First-principles data

[DFT-HSE06] SrSmCuSe₃ [Cmcm] (remark: 4f levels left out): calculated band gap = 1.8 eV
[GW (G₀W₀@r2SCAN)] CaSn2F6 [P-1]: calculated band gap = 5.8 eV
[DFT-HSE06] K3Be2F8 [R-3m]: calculated band gap = 0.0 eV
[DFT-HSE06] LiCuPdO₄ [Imma]: calculated band gap = 2.3 eV
[DFT-HSE06] RbHgFe₂Cl₈ [C2/m]: calculated band gap = 0.9 eV
[DFT-HSE06] Ba2BiInO6 [Fm-3m]: calculated band gap = 0.9 eV
[DFT-HSE06] Li₃MnPtO₆ [C2]: calculated band gap = 0.6 eV
[DFT-HSE06] Sc₆SiSe₅ [C2/m]: calculated band gap = 0.0 eV
[DFT-HSE06] MgV₂O₂F₆ [P1]: calculated band gap = 3.1 eV
[DFT-HSE06] LaRh2GaGe [I4mm]: calculated band gap = 0.0 eV
[r2SCAN+U] Sr₃CrTa₂O₉ [P3̄m1]: calculated band gap = 0.0 eV
[DFT-HSE06] Na₃DyTm₂Te₆ [C2/m] (remark: 4f levels left out): calculated band gap = 1.8 eV